Computed values

compound; symmetry; system; functional; remark; result
VZr4C2N3; Imm2, #44; v_C (q = 0) (site 1 of 2), supercell size: 30 atoms; GGA-PBEsol; -; density of states N(E) averaged over approximately E_F ± 0.4 eV 0.372 states/eV per atom
Co2GdB2C; I4/mmm, #139; (100) slab, 3.5 Å thick; GGA-PBEsol; -; magnetization M 1.13 μ_B/atom
Y5Ge3O; P63/mcm; Cl substituting for O, 1 in 4; r2SCAN+rVV10; -; density of states N(E) averaged over approximately E_F ± 0.4 eV 0.455 states/eV per atom
Mg3LaY2Ir3; Amm2; -; GGA-PBEsol; without LO-TO splitting; ω_max(Γ) 314 cm-1
Co4RbKSe4; Cmmm, #65; -; GGA-PBEsol; -; atomic volume 19.3 Å3/atom
Ga2Ce; P6/mmm, #191; (11-20) slab, 8.4 Å thick; GGA-PBEsol; -; magnetization M 0.25 μ_B/atom
Al11Ti5; P4mm, #99; Zn_Al (site 7 of 7), 1 in every 22 substituted; OFR2; doubtful: it includes the strain energy of another functional's geometry; energy of substitution 0.39 eV
Ga4Co5Fe; P4/mmm, #123; (110) slab, 8.0 Å thick; HSE; doubtful: it includes the strain energy of another functional's geometry; E_surf 1.19 J/m2
5H-AlCaSi; -; -; DFT-LDA; -; density of states N(E) averaged over approximately E_F ± 0.4 eV 0.349 states/eV per atom
AgTi3S6; P-31c, #163; -; HSE; -; density of states N(E) averaged over approximately E_F ± 0.4 eV 0.347 states/eV per atom
ZnMgCu7Ca3; R-3m, #166; -; MS-PBEl; doubtful: it includes the strain energy of another functional's geometry; enthalpy of formation -0.08 eV/atom
PdPt14Mn; P4/mmm, #123; Pd_Pt (q = 0) (site 2 of 5), supercell size: 32 atoms; PBEsol+DMFT; -; "largest paramagnetic-state d-shell local moment at long times 3.992 Bohr magnetons; maximum short-time (τ = 0) d-shell moment 4.086 Bohr magnetons"